Simulation summary

compound	space group	case	theory	remark	substitution energy [eV]
monoclinic PdZrWS₆	Cm, No. 8	chlorine on the sulfur site (ClS) (site 3 of 6), 1 in 18	PBE	doubtful: it includes the strain energy of another functional's geometry	-0.80
AlB2-type YSi₂	-	gallium on the silicon site (GaSi), 1 in 16	PET-MAD-S 1.6 (machine-learned potential)	-	-0.31
cubic LiPdAl₂	Fm3̄m, No. 225	manganese on the lithium site (MnLi), 1 in 8	rSCAN	doubtful	0.90
monoclinic MgSiO₃	C2/m, No. 12	nitrogen on the oxygen site (NO) (site 2 of 3), 1 in 18	revPBE	doubtful: it includes the strain energy of another functional's geometry	5.21
ThSiS	I4/mmm	P substituting for S, 1 in 10	r2SCAN	-	1.68
tetragonal PbGe₃	P4̄m2, No. 115	arsenic on the lead site (AsPb), 1 in 8	PBEsol	-	-0.30
rhombohedral NaSn₂As₂	R3̄m, No. 166	germanium on the arsenic site (GeAs), 1 in 14	LDA	doubtful: it includes the strain energy of another functional's geometry	0.99
YSb	F-43m	Zr substituting for Y, 1 in 16	PBEsol	-	1.59
trigonal TiSnS₂Te₂	P3m1, No. 156	bismuth on the tin site (BiSn), 1 in 4	PET-OMat-S (machine-learned potential)	doubtful: it includes the strain energy of another functional's geometry	0.40
monoclinic HfTi₂VO₈	P2, No. 3	lanthanum on the hafnium site (La_Hf), 1 in 4	PBEsol	doubtful	1.18
hexagonal Cu₃Sn	P6₃/mmc, No. 194	indium on the tin site (InSn), 1 in 6	r2SCAN	-	-0.12
rhombohedral TiMo₃Al₃	R3, No. 146	vanadium on the titanium site, 1 in 5	MACE-MPA-0 (machine-learned potential)	-	0.14
trigonal Ga₂NP	P3m1, No. 156	selenium on the phosphorus site (SeP), 1 in 9	PET-OMAD-S (machine-learned potential)	-	-0.32
rhombohedral Ta₂Nb₂C₃	R3m, No. 160	molybdenum on the niobium site (MoNb) (3-fold site), 1 in 8	PBEsol	-	0.73
trigonal InGa₃Se₂S₂	P3m1, No. 156	iodine on the sulfur site (IS) (next to 3 In), 1 in 8	PET-OMat-S+D3(BJ) (machine-learned potential)	-	0.86
tetragonal ScIn₂AlN₄	P4̄2m, No. 111	silicon on the aluminum site (SiAl), 1 in 4	PBE	doubtful	0.82
hexagonal SbNbS₄	P6̄m2, No. 187	iodine on the sulfur site (IS) (next to 3 Sb), 1 in 16	PBE+D3(BJ)	-	-0.59
monoclinic AlB₅N₆	Cm, No. 8	carbon on the nitrogen site (CN) (site 2 of 6), 1 in 18	rVV10	-	3.93
δ′-Ti₂N	-	boron on the nitrogen site (BN), 1 in 10	r2SCAN	-	3.53
rhombohedral Al₃GaO₆	R3, No. 146	tungsten on the aluminum site (WAl) (site 3 of 3), 1 in 12	PBEsol	-	6.76
ZrTiSi4	Amm2	Mo substituting for Ti, 1 in 5	r2SCAN	-	1.50
K4Cl3Br	R-3m	Ca substituting for K (next to 6 Cl), under +1% of biaxial strain in the (0001) plane ({111} on the underlying cubic axes), 1 in 16	PET-MAD-S 1.6 (machine-learned potential)	-	-0.23
trigonal ScInN₂	P3m1, No. 156	carbon on the nitrogen site (CN) (site 4 of 6), 1 in 18	PBEsol	-	3.54
monoclinic CdCl₂	C2/m, No. 12	magnesium on the cadmium site (MgCd), 1 in 12	PET-OMat-S+D3(BJ) (machine-learned potential)	-	-2.35
trigonal Ge₂As₂Te₅	P3̄m1, No. 164	gallium on the germanium site (GaGe), 1 in 8	r2SCAN+rVV10	doubtful: it includes the strain energy of another functional's geometry	-0.30
trigonal WTaS₃Se	P3m1, No. 156	phosphorus on the selenium site (PSe), 1 in 4	PBE+D3(BJ)	-	1.34
orthorhombic SiGe	Imm2, No. 44	antimony on the germanium site (SbGe), 1 in 16	PBE	doubtful: it includes the strain energy of another functional's geometry	0.84
rhombohedral CuZn	R3̄m, No. 166	aluminum on the zinc site (AlZn), 1 in 16	PET-OMat-S (machine-learned potential)	-	-0.14
orthorhombic ZrRuP	Pnma, No. 62	sulfur on the phosphorus site (SP), 1 in 8	PBEsol	-	0.62
wurtzite MgO	P6₃mc, No. 186	gallium on the magnesium site (GaMg), 1 in 18	LDA	doubtful: it includes the strain energy of another functional's geometry	2.65
SrAlSi	P-6m2	Bi substituting for Si, 1 in 8	SCAN	doubtful: it includes the strain energy of another functional's geometry	0.67
monoclinic Hf₂ZrSe₆	C2/m, No. 12	tellurium on the selenium site (TeSe) (next to 3 Hf), 1 in 36	PBE+D3(BJ)	-	0.85